Computed values

Compound; Space group; Theory; Remark; Result
Sr2NbO4; I4/mmm; r2SCAN; -; "largest atom-resolved magnetic moment 0.30 Bohr magnetons; magnetization 0.00 T; modulus of the electron spin polarization P(EF) 0.0 %; energy advantage of parallel spin alignment over the best alternative arrangement -5 meV per magnetic atom"
VFeRu2; Fm-3m; r2SCAN; -; "largest atom-resolved magnetic moment 3.37 Bohr magnetons; magnetization 1.03 T; modulus of the electron spin polarization P(EF) 25 %; energy advantage of parallel spin alignment over the best alternative arrangement 4.5 meV per magnetic atom"
ThMnCoGe2; I-4m2; r2SCAN; -; "largest atom-resolved magnetic moment 3.48 Bohr magnetons; magnetization 0.62 T; modulus of the electron spin polarization P(EF) 6 %; energy advantage of parallel spin alignment over the best alternative arrangement 43.1 meV per magnetic atom"
Nd2Cu2O5; Pbam; r2SCAN; 4f moments left out; "largest atom-resolved magnetic moment 0.52 Bohr magnetons; magnetization 0.00 T; energy advantage of parallel spin alignment over the best alternative arrangement -96 meV per magnetic atom"
NiMn2Cl6; P-1; r2SCAN+U; -; "largest atom-resolved magnetic moment 4.47 Bohr magnetons; magnetization 0.60 T; energy advantage of parallel spin alignment over the best alternative arrangement -21 meV per magnetic atom"
KFeOSe; Ima2; r2SCAN; -; "largest atom-resolved magnetic moment 3.28 Bohr magnetons; magnetization 0.00 T; energy advantage of parallel spin alignment over the best alternative arrangement -509 meV per magnetic atom"
Tl2Cr9MoS16; P-1; r2SCAN; -; "largest atom-resolved magnetic moment 2.72 Bohr magnetons; magnetization 0.00 T"
kesterite-type Cu2MnSnSe4; -; r2SCAN+rVV10; -; "largest atom-resolved magnetic moment 4.22 Bohr magnetons; magnetization 0.00 T; energy advantage of parallel spin alignment over the best alternative arrangement -11 meV per magnetic atom"
VOF; P21/c; r2SCAN+rVV10; -; "largest atom-resolved magnetic moment 1.52 Bohr magnetons; magnetization 0.00 T; energy advantage of parallel spin alignment over the best alternative arrangement -19 meV per magnetic atom"
Fe4Br2Cl13; P-1; r2SCAN+rVV10; -; "largest atom-resolved magnetic moment 3.96 Bohr magnetons; magnetization 0.00 T; energy advantage of parallel spin alignment over the best alternative arrangement -4 meV per magnetic atom"
MnFeGe; P-3m1; r2SCAN+rVV10; -; "largest atom-resolved magnetic moment 3.67 Bohr magnetons; magnetization 0.48 T; modulus of the electron spin polarization P(EF) 32 %; energy advantage of parallel spin alignment over the best alternative arrangement -27 meV per magnetic atom"
Ca2AlVO5; Cm; r2SCAN+U; -; "largest atom-resolved magnetic moment 1.45 Bohr magnetons; magnetization 0.00 T; energy advantage of parallel spin alignment over the best alternative arrangement -10 meV per magnetic atom"
CuNi2O3; Cmcm; r2SCAN; -; "largest atom-resolved magnetic moment 1.54 Bohr magnetons; magnetization 0.00 T; energy advantage of parallel spin alignment over the best alternative arrangement -48 meV per magnetic atom"
Li4GdHg4; I4/mmm; r2SCAN; -; "largest atom-resolved magnetic moment 7.36 Bohr magnetons; magnetization 0.51 T; modulus of the electron spin polarization P(EF) 6 %; energy advantage of parallel spin alignment over the best alternative arrangement 2393 meV per magnetic atom"
MnCrIr2O5F3; Pca21; r2SCAN+U; the magnetic order is undecided; "largest atom-resolved magnetic moment 4.24 Bohr magnetons; magnetization 0.00 T; modulus of the electron spin polarization P(EF) 0.0 %; energy advantage of parallel spin alignment over the best alternative arrangement -7 meV per magnetic atom"
RbPdCrF6; F-43m; PBE; -; "largest atom-resolved magnetic moment 2.37 Bohr magnetons; magnetization 0.39 T; modulus of the electron spin polarization P(EF) 35 %; energy advantage of parallel spin alignment over the best alternative arrangement 21 meV per magnetic atom"